DFT results

* VMoP2 [Imm2]: r²SCAN unscreened free-carrier plasma energy ħω_p 4.04 eV, smallest principal Drude plasma energy ħω_p 3.80 eV, lowest-energy plasmon 22.07 eV, solar absorptance of an opaque sample 49 %, luminous transmittance of a 10 nm thick film 21 %, width of the photon-energy range with hyperbolic dispersion 0.00 eV
* Cu2NbGe [P4/mmm]: r²SCAN unscreened free-carrier plasma energy ħω_p 4.45 eV, smallest principal Drude plasma energy ħω_p 3.60 eV, lowest-energy plasmon 16.90 eV, solar absorptance of an opaque sample 50 %, luminous transmittance of a 10 nm thick film 26 %, width of the photon-energy range with hyperbolic dispersion 0.00 eV
* YPdSn [P-62m]: r²SCAN unscreened free-carrier plasma energy ħω_p 3.02 eV, smallest principal Drude plasma energy ħω_p 2.55 eV, lowest-energy plasmon 13.84 eV, Q_LSP (−ε′/ε″) at 633 nm 0.04, solar absorptance of an opaque sample 47 %, luminous transmittance of a 10 nm thick film 28 %
* Mo2P [P2_1/m]: r²SCAN unscreened free-carrier plasma energy ħω_p 3.87 eV, smallest principal Drude plasma energy ħω_p 2.67 eV, lowest-energy plasmon 23.00 eV, solar absorptance of an opaque sample 42 %, luminous transmittance of a 10 nm thick film 13 %, width of the photon-energy range with hyperbolic dispersion 0.00 eV
* Mg2Cu [Fddd]: r²SCAN unscreened free-carrier plasma energy ħω_p 5.77 eV, smallest principal Drude plasma energy ħω_p 5.22 eV, lowest-energy plasmon 11.33 eV, Q_LSP (−ε′/ε″) at 633 nm 2.3, solar absorptance of an opaque sample 16 %, luminous transmittance of a 10 nm thick film 26 %
* WFe2 [Fd-3m]: r²SCAN unscreened free-carrier plasma energy ħω_p 4.05 eV, lowest-energy plasmon 21.74 eV, solar absorptance of an opaque sample 40 %, luminous transmittance of a 10 nm thick film 13 %, average interband ε₂ between 800 and 2500 nm 45
* CaY3Pt4 [I4/mmm]: r²SCAN unscreened free-carrier plasma energy ħω_p 6.38 eV, smallest principal Drude plasma energy ħω_p 6.29 eV, lowest-energy plasmon 10.95 eV, Q_LSP (−ε′/ε″) at 633 nm 0.55, solar absorptance of an opaque sample 37 %, luminous transmittance of a 10 nm thick film 42 %
* CuAu2GeSe4 [I-4]: r²SCAN unscreened free-carrier plasma energy ħω_p 2.65 eV, smallest principal Drude plasma energy ħω_p 2.50 eV, lowest-energy plasmon 14.57 eV, solar absorptance of an opaque sample 67 %, luminous transmittance of a 10 nm thick film 62 %, width of the photon-energy range with hyperbolic dispersion 0.00 eV
* Ca2PtP2 [C2/m]: r²SCAN unscreened free-carrier plasma energy ħω_p 2.99 eV, smallest principal Drude plasma energy ħω_p 0.99 eV, lowest-energy plasmon 15.78 eV, solar absorptance of an opaque sample 59 %, luminous transmittance of a 10 nm thick film 43 %, width of the photon-energy range with hyperbolic dispersion 0.50 eV
* Ba2Au4Ge3Bi [P-4m2]: r²SCAN unscreened free-carrier plasma energy ħω_p 4.25 eV, smallest principal Drude plasma energy ħω_p 3.15 eV, lowest-energy plasmon 11.46 eV, Q_LSP (−ε′/ε″) at 633 nm 0.12, solar absorptance of an opaque sample 41 %, luminous transmittance of a 10 nm thick film 33 %
* MnIr7 [Fm-3m]: r²SCAN unscreened free-carrier plasma energy ħω_p 6.96 eV, smallest principal Drude plasma energy ħω_p 6.60 eV, Q_LSP (−ε′/ε″) at 633 nm 0.65, solar absorptance of an opaque sample 23 %, luminous transmittance of a 10 nm thick film 12 %, average interband ε₂ between 800 and 2500 nm 75
* Sc2Pt5Ga [Pbam]: r²SCAN unscreened free-carrier plasma energy ħω_p 2.93 eV, smallest principal Drude plasma energy ħω_p 2.80 eV, lowest-energy plasmon 12.66 eV, solar absorptance of an opaque sample 44 %, luminous transmittance of a 10 nm thick film 12 %, width of the photon-energy range with hyperbolic dispersion 0.00 eV